We ran r²SCAN on ordered PbZr₀.₅Ti₀.₅O₃ (P4mm, #99) (remark: signs depend on the cell's orientation) and found that its electrons' part of the Pockels coefficient (r51) is 1.38 pm/V, its electrons' part of the Pockels coefficient (r13) is 1.30 pm/V and its electrons' part of the Pockels coefficient (r33) is -0.05 pm/V.
When Rb2HgSnTe4 (I-42m) is calculated with r2SCAN+rVV10 and r2SCAN, the strongest Raman line is 130 cm-1, the strongest Raman line percent of area is 50, the strongest Raman line efficiency is 26000 ×10⁻⁹ per cm per sr, the total Raman efficiency is 52000 ×10⁻⁹ per cm per sr and the mean electronic permittivity is 7.48.
We ran r2SCAN+U on BiCoRuO₆ (P312, #149) and found that its rms displacement at 298 K (O, c) is 0.089 Å and its rms displacement at 298 K (O, perpendicular to c) is 0.078 Å.
When Ba₅B₄O₁₀F₂ (C2/c, #15) is calculated with r²SCAN, the electronic permittivity is 2.93, the ionic permittivity is 9.49, the refractive index is 1.71, the birefringence is 0.023, the reflectance below the gap is 0.069 and the electronic polarisability is 29.5 Å³ per formula unit.
When CaIn2F8 (C2/m) is calculated with r²SCAN, the energy above hull is 33 meV/atom, the cohesive energy is 4.43 eV/atom and the density is 4.39 g/cm³.
When Mo₂TeS₃ (P3m1, #156) is calculated with r2SCAN and r2SCAN+rVV10, the electronic permittivity is 13.5, the ionic permittivity is 0.57, the refractive index is 3.67, the birefringence is 1.509, the reflectance below the gap is 0.327 and the electronic polarisability is 22.8 Å³ per formula unit.
When DyBi₂O₄Cl (P4/mmm, #123) is calculated with r²SCAN, the static permittivity is 24.2.
We ran r²SCAN on fcc Ir (Fm-3m) and found that its superconducting temperature at other mu star (0.10) is 1.2 K and its superconducting temperature at other mu star (0.16) is 0.22 K.
We ran r²SCAN on chlorspodiosite (Ca₂(PO₄)Cl) and found that its energy of formation is -3.11 eV per atom.
We ran r2SCAN+rVV10 on BaSrGaGeN (P2₁/m, #11) (temperature: 600 K) and found that its median free path (heat carriers) is 15 nm, its median speed (heat carriers) is 2.2 km/s and its median lifetime (heat carriers) is 6.5 ps.
We ran r2SCAN+rVV10 on SrSnSe₃ (Pnma, #62) and found that its mean on site force constant (Sr) is 57 N/m, its mean on site force constant (Sn) is 135 N/m and its mean on site force constant (Se) is 90 N/m.
When scheelite-type KRuO₄ is calculated with r²SCAN, the rms displacement along one axis at 0 K (K) is 0.063 Å, the rms displacement along one axis at 0 K (Ru) is 0.044 Å and the rms displacement along one axis at 0 K (O) is 0.075 Å.
We ran r²SCAN on SrLa₂IrO₆ (P2₁/c, #14) (remark: has imaginary modes; without LO-TO splitting) and found that its top optical phonon is 641 cm⁻¹.
We ran HSE06 on ZrP₂Se₆ (R3, #146) and found that its electronic permittivity is 6.94, its refractive index is 2.63, its birefringence is 0.510, its reflectance below the gap is 0.202 and its electronic polarisability is 38.8 Å³ per formula unit.
We ran r2SCAN+rVV10 on SbBrO₂F₆ (P2/c, #13) and found that its rms displacement at 298 K (Sb, a) is 0.115 Å, its rms displacement at 298 K (Sb, b) is 0.132 Å, its rms displacement at 298 K (Sb, c) is 0.125 Å, its rms displacement at 298 K (Br, a) is 0.125 Å, its rms displacement at 298 K (Br, b) is 0.137 Å and its rms displacement at 298 K (Br, c) is 0.143 Å.
When LiLuW₂O₈ (P2/c, #13) is calculated with r²SCAN, the vibrational free energy (50 K) is 71 meV/atom, the vibrational free energy (100 K) is 69 meV/atom, the vibrational free energy (200 K) is 60 meV/atom, the vibrational free energy (298 K) is 43 meV/atom, the vibrational free energy (600 K) is -44 meV/atom and the vibrational free energy (1000 K) is -214 meV/atom.